{"compound": "bixbyite indium(III) oxide", "system": "F_O–Si_In complex, charge state +2, at the In site coordinated by 6 O at 2.13–2.23 Å", "method": "r²SCAN", "remark": "such values missed their lab check, which had only other elements", "initial-state chemical shift of the indium 3d binding energy for one atom 2.5 Å from the centre of the defect, referenced to the perfect lattice [eV]": 0.86, "indium 3d initial-state core-level shift (CLS) in binding energy with respect to the pristine crystal, for the one atom with the lower value among 2 inequivalent types 2.6 Å from the center of the defect [eV]": 0.98, "initial-state In 3d core-level binding energy shift relative to the pristine crystal for an atom 2.6 Å from the defect center (higher value of 2 inequivalent site types at that distance) [eV]": 1.09, "initial-state chemical shift of the indium 3d binding energy for one atom 3.9 Å from the centre of the defect, referenced to the perfect lattice [eV]": 0.91, "initial-state chemical shift of the indium 3d binding energy for one atom 4.3 Å from the centre of the defect, referenced to the perfect lattice [eV]": 0.92}
{"compound": "bare (100)-oriented copper surface", "system": "ordered monolayer of the alkyne C14H26 (R-C≡CH → RCC* + ½ H2, R = dodecyl)", "method": "rev-vdW-DF2", "remark": "this kind of calculation missed its lab check", "most favourable monolayer density in terms of energy per molecule (of 3.94, 4.51 and 5.26) [molecules/nm²]": 3.94}
{"compound": "amorphous Al2O3 with 7.2 OH per 100 Å² of surface", "system": "Mo(CO)6 adsorbed on a full inhibitor layer of acetic acid (bound by AcOH + OH* → C2H3O2* + H2O; 5.4 per nm²), less one molecule per cell,, cell footprint 1.11 nm², gas pressure set to 10 Pa", "method": "transition-state theory on rev-vdW-DF2//r²SCAN+rVV10", "remark": "not checked against measurements; one patch of a glass that a learned potential made; the reference layer relaxed to a lower form; the slab has a lower form; with estimated vibrations", "log10(equilibrium coverage) of the molecularly adsorbed species at 250 °C, as a fraction of sites and with reactions neglected": -8.0}
{"compound": "(310) twin grain boundary in monoclinic HfO2", "method": "r²SCAN", "remark": "not checked against measurements; a lower structure may exist", "EGB [J/m²]": 1.722, "grain boundary excess volume per unit area [Å]": 0.41}
{"compound": "zinc-blende boron phosphide", "space_group": "F-43m, No. 216", "system": "C_i center", "method": "DD-RSH-CAM", "remark": "a lower state may be missing; this method missed its lab check", "maximum stable charge state, q_max [e]": 1, "lower end of the stable charge-state range [e]": -1}
{"compound": "an isolated pair of neutral Xe atoms", "system": "lowest electronic state found, the interaction energy over the bare nuclei's repulsion", "method": "scalar-relativistic r²SCAN", "remark": "this method missed its lab check on noble gases' repulsion below 80 eV", "φ(r = 0.8 Å)": 0.0157, "φ(r = 0.9 Å)": 0.0116, "φ(r = 1 Å)": 0.00855, "φ(r = 1.1 Å)": 0.00647, "φ(r = 1.2 Å)": 0.00501, "φ(r = 1.3 Å)": 0.00393}
{"compound": "GaMe3 adsorbed on θ-TaN(0001), with a full layer of NH in the places of the next N", "system": "adsorbed without dissociation, 1.12/nm²", "method": "r²SCAN+rVV10", "remark": "not checked against measurements; an idealized termination", "E_ads (negative for stable adsorption) [eV]": -0.62}
{"compound": "InGaZnO4 in a low-density amorphous state at 4.75 g/cm³", "system": "In atom (neighbours O at 2.06, 2.07, 2.18, 2.22 and 2.27 Å; nearest metal Ga at 3.07 Å; 5.11 Å from the defect) at an O vacancy (charge +1; the missing O was bonded to 1 In, 2 Ga and 1 Zn; nearest metals Ga at 1.9 Å, Ga at 2.1 Å, In at 2.3 Å, Zn at 2.5 Å and Ga at 2.9 Å)", "method": "LAK on r²SCAN geometries", "remark": "a learned potential made the glass; this form is never the stable one in HSE06", "s-channel spin population in the atom's projector augmented-wave sphere [electrons]": 0.005, "np↑ − np↓ within the atomic PAW sphere [electrons]": 0.001, "d contribution to the atomic spin moment inside the PAW sphere [electrons]": 0.001}
{"compound": "[RuF6]3− in water", "system": "octahedral, one unpaired electron", "method": "ωB97M-V/SMD//B3LYP-D4 with no outer waters", "IAO charge on Ru [e]": 1.56, "IAO atomic charge averaged over the F ligands [e]": -0.76, "Ru spin population": 0.92}
{"compound": "splitting of chemisorbed CH2NH2 into adsorbed CHNH2 and a hydrogen adatom on Si-terminated NiSi2(111)", "method": "rev-vdW-DF2", "remark": "not checked against measurements", "ΔrE for separately adsorbed species [eV]": 0.63}
{"compound": "reaction MoO2I2(g) + Si2H6(g) → MoO2(SiH3)I(g) + SiH3I(g)", "method": "PBE0-D3(BJ)//ωB97X-D3(BJ)", "remark": "not checked against measurements; DFT didn't confirm the whole path; part of the path wasn't followed, so the barrier may be higher", "relative enthalpy ΔH of the singlet TS at 298 K (separated reactants as zero) [kJ mol⁻¹]": 109.2}
{"compound": "non-resonant production of the fragment ion pair Co⁻ + C2H4⁺ by electron impact on gaseous Co(C2H4)", "method": "B2GP-PLYP-D3(BJ)//ωB97X-D3(BJ)", "remark": "not checked against measurements; a ground state's spin is unsure", "thermochemical threshold at 0 K [eV]": 9.53}
{"compound": "cubic SiC (3C, F-43m) doped with 4.5×10²⁰ cm⁻³ N (0.926% of the C sites)", "system": "periodic neutral impurities, r2SCAN lattice of the undoped host, spin-orbit coupling neglected", "method": "r²SCAN", "remark": "not checked against measurements", "no. of mobile electrons per dopant atom": 1}
{"compound": "boron nitride", "space_group": "F-43m, No. 216", "system": "Zn_i center", "method": "DD-RSH-CAM", "remark": "a lower state may be missing; the guest may have taken a host atom's site; this method missed its lab check", "(+2/0) CTL above the VBM [eV]": 3.57, "(+2/0) CTL below the CBM [eV]": 2.97}
{"compound": "gaseous AlMe3(CO)", "system": "name: carbonyltrimethylaluminium", "method": "ωB97X-D3(BJ)", "ZPE [eV]": 3.099}
{"compound": "adlayer of vtms on Al-terminated θ-CuAl2(001)", "system": "1.46 nm² cell, vtms: vinyltrimethylsilane, SiC5H12", "method": "rev-vdW-DF2", "work function Φ at 0.7 nm⁻² [eV]": 4.01, "mean Bader charge per adsorbate at 0.7 per nm² [e]": -1.40, "work function Φ at 1.4 nm⁻² [eV]": 3.97, "mean Bader charge per adsorbate at 1.4 per nm² [e]": -1.40, "work function Φ at 2.1 nm⁻² [eV]": 3.94, "work function Φ at 2.7 nm⁻² [eV]": 3.92}